HSEsol run on AuSnIn2 (Pm, No. 6), in the AuAgIn2 lattice finished: density of states within about 0.2 eV of the Fermi level = 0.318 states/eV per atom, mean Fermi velocity = 11.35 10⁵ m/s
DFT (LDA) run on NiCuTe (F-43m), -3% biaxial strain in the (001) plane finished: density of states within about 0.2 eV of the Fermi level = 0.496 states/eV per atom, mean Fermi velocity = 5.844 10⁵ m/s, energy relative to the unstrained cell = 8.453 meV/atom, mean in-plane stress, positive in tension = -2.493 GPa
hybrid DFT (HSE06) run on TiV (Cmmm, No. 65), in the TiNb lattice finished: density of states within about 0.2 eV of the Fermi level = 0.392 states/eV per atom, spin polarisation near the Fermi level = -95.25 %, largest spin moment on one atom = 2.581 μB
hybrid DFT (HSE06) run on Hf2OS (P63/mmc, No. 194) finished: density of states within about 0.2 eV of the Fermi level = 0.253 states/eV per atom
DFT (PBEsol) run on CsCl-type iron monosilicide, (001) in-plane biaxial strain of +3% finished: density of states within about 0.2 eV of the Fermi level = 0.400 states/eV per atom, energy relative to the unstrained cell = 29.14 meV/atom, mean in-plane stress, positive in tension = 14.44 GPa
v2-sregTM run on WPt2 (Immm, No. 71), P = 4 GPa finished: density of states within about 0.2 eV of the Fermi level = 0.551 states/eV per atom, mean Fermi velocity = 5.654 10⁵ m/s
MS-B86bl run on NbAgCu4 (F-43m, No. 216), in the NbRuCu4 lattice finished: density of states within about 0.2 eV of the Fermi level = 0.405 states/eV per atom
N12 run on Sn3Te4 (R-3m, No. 166) finished: density of states within about 0.2 eV of the Fermi level = 0.582 states/eV per atom
optPBE-vdW run on Mg3Y (I4/mmm, No. 139) finished: density of states within about 0.2 eV of the Fermi level = 0.661 states/eV per atom
SCAN run on PbSi3CGe3 (Pmm2, No. 25) finished: density of states within about 0.2 eV of the Fermi level = 0.012 states/eV per atom
DFT (PBEsol) run on Sn4CdS3Se2 (I4mm, No. 107) finished: density of states within about 0.2 eV of the Fermi level = 0.080 states/eV per atom
mBEEF run on AuInSn (P63mc, No. 186) finished: density of states within about 0.2 eV of the Fermi level = 0.443 states/eV per atom